Computed values

* H at an interstitial site in amorphous In-Ga-Zn oxide (In:Ga:Zn = 2:1:2 at. ratio): HISS (remark: a learned potential made the glass; the activation energy is too high, to judge by measurements) SD across samples of the long-range migration barrier (from the deepest site), charge +1 0.24 eV
* O-vacancy defect in an a-In-Zn-O film composition of In:Zn = 1:5 (atomic): r2SCAN (remark: a learned potential made the glass; not checked against measurements) SD across samples of the long-range migration barrier (from the deepest site), charge +2 0.25 eV
* interstitial H in amorphous In-Ga oxide (In:Ga = 1:2): DD-PBE0 (remark: a learned potential made the glass; the activation energy is too high, to judge by measurements) SD across samples of the long-range migration barrier (from the deepest site), charge +1 0.21 eV